Simulation summary

Li4PtPdGa2 (No. 160), point defect Si_Ga (next to 4 Li, 1 Pd and 3 Pt), site fraction 1/8 by GGA-PBE => energy of substitution -0.15 eV
BiInSb2Te6 (No. 8), two-dimensional (2D) nanosheet, 1-layer by LDA (remark: doubtful) => EA 5.02 eV
Co2Cu (No. 12) by MEAM (force field) => volume per atom 11.5 A^3/atom
zirconium titanate (No. 119) by GGA-PBE => formation energy per atom -3.23 eV per atom [measured: ZrTiO4 (Pbcn): formation enthalpy = -2024.1 kJ/mol (298 K)]